Formula  Space group  Case  Method  Result
InGaAlAs3  C2  neutral In-on-Ga antisite (site 1 of 2), 36-atom cell, from the pure elements  MACE-MPA-0 (machine-learned potential)  defect formation energy 0.27 eV
marcasite ruthenium diphosphide  -  -  OFR2  formation energy per atom -0.66 eV/atom